DFT results

At the M06-SX level, Mg1 Se2 Te4 Zn5 in P3m1 ([1-100] axis strained uniaxially by +1.5%) shows a calculated minimum direct band gap of 1.710 eV.
According to RS-DDH, Sr2LuBiO6 in C2/m (+1.6% biaxial strain in the (010) plane) has a calculated minimum direct band gap of 4.156 eV.
According to r²SCAN0, C2H12F6N6Ti in C2/m ((001) in-plane biaxial strain of +2.4%) has a calculated minimum direct band gap of 5.742 eV.
According to B3PW91, Cu2 Hg1 S2 Se2 Ti1 in Fmm2 has a calculated minimum direct band gap of 1.575 eV.